Q: What does HSE06 give for Cu6OF11 in P1?
A: The calculated electronic band gap is 1.68 eV.

Q: What does r2SCAN+rVV10 give for C16H12O2S2 in P21/c?
A: The formation energy per atom is -0.08 eV atom⁻¹.

Task: estimate the r2SCAN+U+rVV10 result for SrMnCl6 in C2/c.
Answer: μ_0M_s 0.18 T

Task: estimate the r2SCAN result for Mg10Ag3Ga3 in P-62m.
Answer: occupation n_4d per Ag atom 9.9, Ag 4d-band center vs. EF (occupied states) -5.56 eV, occupation n_4s per Ga atom 1.7, Ga 4s-band center vs. EF (occupied states) -6.33 eV, occupation n_4p per Ga atom 3.7 and Ga 4p-band center vs. EF (occupied states) -2.48 eV

Q: What does r2SCAN + SOC give for C24H42As2Cl2Pd in P-1?
A: The r2SCAN band gap with spin-orbit coupling is 2.53 eV.

Task: estimate the r2SCAN+rVV10 result for C4H6Cl4N2Te in P-1.
Answer: elastic modulus c45 0.4 GPa, elastic modulus c46 0.4 GPa and elastic modulus c56 -0.6 GPa

Task: estimate the r2SCAN+rVV10 result for C6H7N3 in P21/c.
Answer: effective mass of holes in the b direction 2.1 m0, effective hole mass along a direction tilted 8° from the normal to the a–b plane 4.4 m0 and hole effective mass at 8° from the a axis 20 m0

Task: estimate the r2SCAN result for W3Al2GeSi3 in C2.
Answer: calculated electronic band gap Eg with SOC included 0.00 eV